DFT results

trigonal SiAl2 (space group No. 164), (10-10) slab, film 12.3 angstroms in thickness by GGA-PBE -> specific surface energy 0.9 J m-2
cubic Hf3ZrN4 (space group No. 221) by GGA-PBEsol -> average volume per atom 11 Å3/atom
monoclinic Al2PAs (space group No. 8) by GGA-PBEsol -> cell length a 20.46 Å, length of lattice vector b 3.940 Å, c 6.823 Å, conventional unit cell angle β 109.5 degrees
monoclinic HfZrTi2Nb2N6 (space group No. 5) by GGA-PBEsol -> DOS within ~0.4 eV of E_F 0.392 states/eV per atom, energy relative to the composition-weighted average of ZrTiNbN3 and HfTiNbN3 in their Imm2 forms 0.099 meV per atom
trigonal MnZnS2 (space group No. 156), tin substitutional on manganese (SnMn), on 1 of 9 sublattice sites by GGA-PBEsol (remark: not the ground state) -> total magnetization of the cell 40 Bohr magnetons, max. atomic spin moment m_s 4.196 Bohr magnetons
monoclinic Pt4Tl2Bi3I3 (space group No. 8) by PET-MAD-S 1.6+D3(BJ) (machine-learned potential) -> G_Hill 12.50 GPa, Hill-averaged Young's modulus 32.85 GPa, isotropic Poisson ratio (VRH) 0.314
chalcopyrite ZnSnAs2 (space group I-42d), (110) surface, 10.3 Å film by optB88-vdW -> specific surface energy 0.7 J m-2
Sn2GeSi5C4 (space group Pm) by PET-MAD-S 1.6 (machine-learned potential) (remark: doubtful: the cell and its end members may not have kept one structure) -> energy relative to the composition-weighted average of Ge3Si5C4 and Sn3Si5C4 in their Pm forms 60.91 meV per atom
trigonal PbGe7 (space group No. 156), phosphorus substitutional on germanium (PGe) (site 1 of 7), on 1 of 28 sublattice sites by r²SCAN -> DOS within ~0.4 eV of E_F 0.182 states/eV per atom
tetragonal NiRu (space group No. 123) by r²SCAN -> DOS within ~0.2 eV of E_F 1.172 states/eV per atom, average v_F 4.313 10⁵ m/s
cubic Mg2OsH6 (space group No. 225), (111) slab, film 7.6 angstroms in thickness by GGA-PBEsol -> specific surface energy 0.5 J m-2
rhombohedral Hg2Zn3S5 (space group No. 160) by Stillinger-Weber (force field) -> lowest optical phonon frequency at Γ (imaginary shown as negative) 38.77 cm^-1
trigonal Ga5AlP6 (space group No. 156) by GGA-PBE -> cell length a 3.883 Å, c 19.19 Å
InGa3SeS3 (space group P3m1), neutral Se vacancy, 32-atom cell, from the pure elements by PBE+D3(BJ) (remark: doubtful) -> formation energy E_f 2.6 eV
orthorhombic CoRh2Ir (space group No. 25) by GGA-PBE -> calculated E_gap 0.0 eV
cubic ZrSi2N4 (space group No. 227) by GGA-PBEsol -> average volume per atom 10 Å3/atom
HfGe2SiO8 (space group Pm) by PBE0 -> calculated E_gap 4.4 eV
orthorhombic Si3C2Sn (space group No. 36) by r²SCAN -> formation energy per atom 0.4 eV atom⁻¹
Ge2Sb4Se3Te5 (space group Cm) by rev-vdW-DF2 -> calculated E_gap 0.3 eV
trigonal HfSiC2 (space group No. 156), indium substitutional on silicon (InSi) (site 3 of 3), on 1 of 9 sublattice sites by PET-OMat-S+D3(BJ) (machine-learned potential) -> substitution energy 2.0 eV
CdCl2-type NiCl2 (space group R-3m), sheet, 1 layer by r²SCAN0 -> max. atomic spin moment m_s 1.725 Bohr magnetons
FeCoNi (space group I4mm), (110) surface, 8.7 Å film by GGA-PBE -> DOS within ~0.2 eV of E_F 1.090 states/eV per atom, spin polarization around the Fermi energy -67.08 %, max. atomic spin moment m_s 3.013 Bohr magnetons
Al2GaNP2 (space group P3m1), (11-20) surface, 3.6 Å film by GGA-PBE -> electron affinity χ 3.7 eV
rock-salt MgO, (001) slab, film 12.6 angstroms in thickness by r²SCAN (remark: doubtful: it includes the strain energy of another functional's geometry) -> specific surface energy 1.1 J m-2; vs measured: surface energy = 1.2 J/m² ((001) face, extrapolated to 0 K)
Mo3Se2S4, sheet by GGA-PBE (remark: doubtful: the cell and its end members may not have kept one structure) -> ΔE_mix vs. isostructural 2D MoSe2 and 2D MoS2 -2.124 meV per atom
tetragonal Ti2PtAu (space group No. 123), (110) slab, film 6.0 angstroms in thickness by EAM (force field) -> specific surface energy 1.4 J m-2
monoclinic Te2Se (space group No. 5) by GGA-PBEsol -> cell length a 7.195 Å, length of lattice vector b 4.218 Å, c 5.669 Å, theoretical density 6.451 g/cm³, mean nearest-neighbor separation 2.706 Å, conventional unit cell angle β 90.56 degrees
rhombohedral La2AlGaO6 (space group No. 148) by GGA-PBEsol -> theoretical density 6.939 g/cm³, mean nearest-neighbor separation 2.016 Å, average distance d_avg from Ga to the 6 nearest atoms 1.973 Å, average distance d_avg from Al to the 6 nearest atoms 1.903 Å
orthorhombic CuSn3O4 (space group No. 25), freestanding sheet, 2 monolayers by PBE+D3(BJ) -> mean nearest-neighbor separation 2.073 Å, z_max − z_min of the atomic positions 7.147 Å, mean interlayer distance 4.731 Å
monoclinic In3GaSe3S (space group No. 8), freestanding sheet, 2 monolayers by HSE06@PBE -> electron affinity χ 4.3 eV
orthorhombic SiGe (space group No. 45), neutral interstitial germanium (Ge_i), Si-rich limit, 32-atom supercell by PET-OMAD-S (machine-learned potential) -> formation energy E_f 2.3 eV
orthorhombic In2Ga5P7 (space group No. 44) by GFN1-xTB (tight binding) -> G_Hill 36.27 GPa, Hill-averaged Young's modulus 93.06 GPa, isotropic Poisson ratio (VRH) 0.283, estimated Vickers hardness (empirical correlation) 5.477 GPa